Computed values

compound & case & functional & remark & result \\
\hline
HCOOH(a) → HCOO(a) + H(a) on the Mo(110) surface with a preadsorbed bromine density of 5.3 atoms/nm² & 1.12 nm² surface supercell & optB88-vdW//rev-vdW-DF2 & not checked against measurements; the layer rearranges into a higher form than its reference, and a lower one may exist & reaction energy at infinite separation of the adsorbed species -1.12 eV \\
SiHMe3 adsorbed on amorphous Si3N4 with 4.3 NH2 and 4.3 NH per nm² & coverage 0.86 per nm², reacted: split into SiC3H9 (on N) and H (on Si), 1 Si-H bond opened & rev-vdW-DF2//r2SCAN+rVV10 & not checked against measurements; one small patch, and a learned potential made the glass; the surface is metastable, as it has a lower form; other products may be lower & reactive chemisorption energy, gas-phase reference (negative = exothermic) -0.63 eV \\